First-principles data

Formula & Symmetry & System & Method & Result \\
\hline
In4SSe2Te3 & Cm & - & rVV10 & cell parameter a 7.367 Å; b-axis lattice constant 4.144 Å; c-axis lattice parameter 19.80 Å \\
ordered Ba$_{0.5}$Ca$_{0.5}$Mg$_{0.5}$Zn$_{0.5}$ & F$\bar{4}$3m & neutral Mg vacancy, simulation box of 32 atoms & r²SCAN & mean density of states in a window of roughly ±0.4 eV centred on E$_F$ 0.845 states/eV per atom \\